Calculated properties

compound & symmetry & case & functional & remark & 300 K lattice thermal conductivity with phonon MFPs boundary-limited to 20 nm [W/(m K)] & 300 K lattice thermal conductivity with phonon MFPs boundary-limited to 100 nm [W/(m K)] & 300 K lattice thermal conductivity with phonon MFPs boundary-limited to 1000 nm [W/(m K)] \\
\hline
BN & F-43m & Ti on B's site, charge +1, no free-carrier scattering, 1e20 defects/cm³ & PBEsol (partly with r2SCAN force constants) + T-matrix and Boltzmann transport & the same calculation in r2SCAN missed its lab check on dopants that give free carriers; the defect's scattering is probably a little low; from a small supercell, whose images affect the defect strongly & 56.5 & 132 & 217 \\